Computed values

At the DFT (PBEsol) level, Hf<sub>3</sub>NbO<sub>8</sub> [Cmmm] (+1% uniaxial strain along [001]) shows an E(ε) − E(0) of 0.648 meV per atom and a uniaxial normal stress (compression negative) of 2.119 GPa.

According to MACE-MPA-0+D3(BJ) (machine-learned potential), rock salt yttrium nitride (-1.6% biaxial strain in the (110) plane) has an E(ε) − E(0) of 8.968 meV per atom and a half-trace of the in-plane stress tensor (compression negative) of -6.357 GPa.

According to PET-MAD-S 1.6 (machine-learned potential), InAl<sub>3</sub>Sb<sub>3</sub>As [P3m1] (+2% biaxial strain in the (11-20) plane) has an E(ε) − E(0) of 7.350 meV per atom and a half-trace of the in-plane stress tensor (compression negative) of 2.007 GPa.

According to r2SCAN meta-GGA, BaSrAgBi [F-43m] (+1% biaxial strain in the (111) plane) has an E(ε) − E(0) of 1.053 meV per atom and a half-trace of the in-plane stress tensor (compression negative) of 0.559 GPa.